DFT results

Q: What does r2SCAN+SOC give for LuAlSi (space group Cmcm) (remark: not checked against measurements)?
A: The (ρ₀λ)_a, constant mean free path is 12.6 ×10⁻¹⁶ Ω m², the ρλ along the b axis at constant λ is 30.4 ×10⁻¹⁶ Ω m², the ρ₀λ product along c (constant mean free path approximation) is 20.8 ×10⁻¹⁶ Ω m² and the (ρ₀λ)_avg, average over transport directions, constant mean free path is 18.7 ×10⁻¹⁶ Ω m².

Task: estimate the r²SCAN result for Re at the Al position (ReAl) in sapphire (aluminum oxide) (spin-polarized, total moment 1 μB at charge state -1 and 0 μB at charge state -2) (remark: this method missed its lab check).
Answer: (-1/-2) defect level above the top of the valence band 6.33 eV and (-1/-2) defect level below the bottom of the conduction band 0.82 eV

Q: What does RPBE give for molybdenum at the Σ5 (001) twist grain boundary in face-centered cubic iridium (solute coverage of one atom per 0.74 nm²) (remark: only its sign in r2SCAN was checked against measurements)?
A: The Δ(2γ_int) per solute atom in the Rice-Wang model, solute at its most stable site on either fracture surface (negative = embrittling) is -0.12 eV.

Task: estimate the harmonic transition-state theory on r2SCAN+rVV10//rev-vdW-DF2 result for the reaction NH2* → NH* + H* on Al/Ru-terminated RuAl(110) (remark: the same calculation in rev-vdW-DF2 missed its lab check on barriers; the slab's lower magnetic state isn't used).
Answer: log10 of the rate constant of the forward reaction in s⁻¹ at 200 °C 6.9, log10 of the rate constant of the forward reaction in s⁻¹ at 300 °C 8.0, log10 of the rate constant of the forward reaction in s⁻¹ at 400 °C 8.8 and log10 k_b (s⁻¹ per site, unit coverages) at 300 °C 0.7